C-type La2O3, Si_O center by r²SCAN (remark: this charge state isn't settled) -> minimum Si–O interatomic distance in charge state +6 1.63 Å, Δr(Si) from the lattice site, q = +6 2.54 Å, minimum Si–O interatomic distance in charge state +5 1.64 Å, Δr(Si) from the lattice site, q = +5 2.59 Å, minimum Si–O interatomic distance in charge state +4 1.69 Å, Δr(Si) from the lattice site, q = +4 2.56 Å
Zn2SnO4 in P4122, Si on Sn's site by HSE (remark: this charge state isn't settled) -> minimum Si–O interatomic distance in charge state +2 1.73 Å, Δr(Si) from the lattice site, q = +2 0.29 Å, minimum Si–O interatomic distance in charge state 0 1.79 Å, Δr(Si) from the lattice site, q = 0 0.03 Å